r2SCAN gives N on O's site in amorphous In-Ga-Zn oxide (In:Ga:Zn = 1:4:1) (charge 0, with N bonded to Ga at 1.88 Å, Ga at 1.89 Å, Zn at 1.97 Å) (remark: a learned potential made the glass) a net charge on that N (Bader partitioning) of -1.15 e.
r2SCAN predicts that N_O in low-density a-InGaZnO₄ (4.75 g/cm³) (charge 0, with N bonded to Ga at 1.89 Å, In at 2.15 Å, In at 2.25 Å) (remark: a learned potential made the glass) has a net charge on that N (Bader partitioning) of -1.14 e.